Calculations on an O atom (bonded to 2 Ga and 1 Zn; 3.35 Å from the defect) at an O vacancy holding one H (charge -1; as H on metal; the missing O was bonded to 1 Ga and 3 Zn; nearest metals Zn at 1.5 Å, Ga at 1.7 Å, Zn at 2.0 Å, Zn at 2.3 Å and Ga at 3.5 Å) in In-Ga-Zn oxide (amorphous, 1:3:6 metal atomic ratio) with r2SCAN (remark: such values missed their lab check; a learned potential made the glass; metals trap two of the electrons, and in HSE06 such forms are almost never as stable as charge +1) yield an oxygen-17 quadrupolar coupling C_Q of 5.67 MHz and an asymmetry parameter of the nuclear quadrupole interaction of 0.29. Calculations on an O atom (bonded to 3 Ga; 2.85 Å from the defect) at an O vacancy holding one H (charge -1; as H on metal; the missing O was bonded to 2 In and 1 Ga; nearest metals In at 1.9 Å, In at 1.9 Å, Ga at 1.9 Å, In at 3.3 Å and Ga at 3.5 Å) in non-crystalline In-Ga oxide of metal composition In:Ga = 1:2 with HSE06 on r2SCAN geometries (remark: such values missed their lab check; a learned potential made the glass; metals trap two of the electrons, and in HSE06 such forms are almost never as stable as charge +1) yield an oxygen-17 quadrupolar coupling C_Q of 4.86 MHz. With HSE06 on r2SCAN geometries, we obtain for an O atom (bonded to 1 In and 2 Ga; 3.91 Å from the defect) at interstitial H (charge +1; as a hydroxyl; nearest metals Zn at 2.3 Å, Ga at 2.6 Å, In at 2.6 Å, In at 2.7 Å and Ga at 2.9 Å) in amorphous In-Ga-Zn oxide (In:Ga:Zn = 2:3:1) (remark: such values missed their lab check; a learned potential made the glass) an oxygen-17 quadrupolar coupling C_Q of 6.21 MHz. Calculations on an O atom (bonded to 3 In at 2.04 to 2.18 Å) in In2O3 in the amorphous phase (defect-free, quenched sample 7) with r2SCAN (remark: such values missed their lab check; a learned potential made the glass) yield an oxygen-17 quadrupolar coupling C_Q of 4.33 MHz and an asymmetry parameter of the nuclear quadrupole interaction of 0.61. Calculations on an O atom (bonded to 1 Ga and 3 Zn at 1.84 to 2.14 Å) (the lower in coupling of 2 such) in amorphous Ga-Zn oxide (Ga:Zn = 1:5) (defect-free, quenched sample 3) with r2SCAN (remark: such values missed their lab check; a learned potential made the glass; the sign means little, as η is near 1) yield an oxygen-17 quadrupolar coupling C_Q of -2.39 MHz and an asymmetry parameter of the nuclear quadrupole interaction of 0.94. With HSE06 on r2SCAN geometries, we obtain for an O atom (bonded to 2 In and 2 Ga; 3.40 Å from the defect) at an O vacancy (charge 0; the missing O was bonded to 2 In and 1 Ga; nearest metals Ga at 1.6 Å, In at 2.0 Å, In at 2.6 Å, In at 3.1 Å and In at 3.4 Å) in non-crystalline In-Ga oxide of metal composition In:Ga = 2:1 (remark: such values missed their lab check; a learned potential made the glass) an oxygen-17 quadrupolar coupling C_Q of 2.44 MHz. Calculations on an O atom (bonded to 2 Ga and 1 Zn at 1.80 to 1.96 Å) in non-crystalline Ga-Zn oxide of metal composition Ga:Zn = 2:1 (defect-free, quenched sample 7) with HSE06 on r2SCAN geometries (remark: such values missed their lab check; a learned potential made the glass) yield an oxygen-17 quadrupolar coupling C_Q of 4.36 MHz. With LAK on r2SCAN geometries, we obtain for an O atom (bonded to 2 Ga and 1 Zn; 2.69 Å from the defect) at an O vacancy (charge +2; the missing O was bonded to 2 Ga and 1 Zn; nearest metals Ga at 1.9 Å, Zn at 2.0 Å, Ga at 2.7 Å, Ga at 3.3 Å and Zn at 3.4 Å) in non-crystalline Ga-Zn oxide of metal composition Ga:Zn = 1:1 (remark: such values missed their lab check; a learned potential made the glass) an oxygen-17 quadrupolar coupling C_Q of -5.14 MHz. With LAK on r2SCAN geometries, we obtain for an O atom (bonded to 3 Ga; 3.69 Å from the defect) at interstitial H (charge +1; as a hydroxyl; nearest metals Ga at 2.4 Å, Ga at 2.7 Å, Ga at 3.1 Å, Ga at 3.3 Å and Ga at 3.3 Å) in Ga2O3 in the amorphous phase (remark: such values missed their lab check; a learned potential made the glass) an oxygen-17 quadrupolar coupling C_Q of 4.43 MHz. Calculations on an O atom (bonded to 2 In and 2 Zn; 3.36 Å from the defect) at interstitial H (charge +1; as a hydroxyl; nearest metals Zn at 2.5 Å, Zn at 2.5 Å, In at 2.7 Å, In at 2.7 Å and In at 2.7 Å) in amorphous In-Ga-Zn oxide (In:Ga:Zn = 1:1:2) with r2SCAN (remark: such values missed their lab check; a learned potential made the glass; includes a lasting rearrangement of the glass) yield an oxygen-17 quadrupolar coupling C_Q of -3.14 MHz and an asymmetry parameter of the nuclear quadrupole interaction of 0.67. Calculations on an O atom (bonded to 3 In; to 4 In without the defect; 2.37 Å from the defect) (the higher in coupling of 2 such) at interstitial H (charge -1; as a hydroxyl; nearest metals In at 2.4 Å, In at 2.6 Å, In at 2.8 Å, In at 2.8 Å and In at 3.5 Å) in amorphous In-Ga oxide (In:Ga = 3:1) with r2SCAN (remark: such values missed their lab check; a learned potential made the glass; it may ionize in a larger cell; metals trap two of the electrons, and in HSE06 such forms are almost never as stable as charge +1; includes a lasting rearrangement of the glass) yield an oxygen-17 quadrupolar coupling C_Q of 5.60 MHz and an asymmetry parameter of the nuclear quadrupole interaction of 0.15. With HSE06 on r2SCAN geometries, we obtain for an O atom (bonded to 1 Ga and 2 Zn at 1.81 to 2.01 Å) in In-Ga-Zn oxide (amorphous, 5:1:3 metal atomic ratio) (defect-free, quenched sample 6) (remark: such values missed their lab check; a learned potential made the glass) an oxygen-17 quadrupolar coupling C_Q of 3.28 MHz. Calculations on an O atom (bonded to 2 In and 2 Ga; 3.86 Å from the defect) at interstitial H (charge +1; as a hydroxyl; nearest metals Ga at 2.4 Å, Zn at 2.4 Å, Ga at 2.9 Å, Zn at 3.0 Å and In at 3.3 Å) in In-Ga-Zn oxide (amorphous, 2:1:2 metal atomic ratio) with r2SCAN (remark: such values missed their lab check; a learned potential made the glass) yield an oxygen-17 quadrupolar coupling C_Q of 1.85 MHz and an asymmetry parameter of the nuclear quadrupole interaction of 0.29. With HSE06 on r2SCAN geometries, we obtain for an O atom (bonded to 3 In; to 4 In without the defect; 2.35 Å from the defect) at an O vacancy holding two H (charge 0; as two H on metals; the missing O was bonded to 4 In; nearest metals In at 2.1 Å, In at 2.3 Å, In at 2.4 Å, In at 2.8 Å and Zn at 3.7 Å) in non-crystalline In-Zn oxide of metal composition In:Zn = 2:1 (remark: such values missed their lab check; a learned potential made the glass) an oxygen-17 quadrupolar coupling C_Q of 5.69 MHz. With r2SCAN, we obtain for an O atom (bonded to 3 Ga at 1.85 to 1.91 Å) (the higher in coupling of 2 such) in non-crystalline In-Ga oxide of metal composition In:Ga = 1:5 (defect-free, quenched sample 5) (remark: such values missed their lab check; a learned potential made the glass) an oxygen-17 quadrupolar coupling C_Q of 6.24 MHz and an asymmetry parameter of the nuclear quadrupole interaction of 0.25. With HSE06 on r2SCAN geometries, we obtain for an O atom (bonded to 2 In and 2 Zn at 2.00 to 2.27 Å) in amorphous In-Zn oxide (In:Zn = 5:1) (defect-free, quenched sample 3) (remark: such values missed their lab check; a learned potential made the glass) an oxygen-17 quadrupolar coupling C_Q of 3.55 MHz.